Crystal, Functional, Remark, 0 K thermochemical threshold energy [eV]
ion-pair production in the gas phase (e + PtF4 → PtF3⁺ + F⁻ + e), r2SCAN-D4//ωB97X-D3(BJ), not checked against measurements; a ground state's spin is unsure, 11.46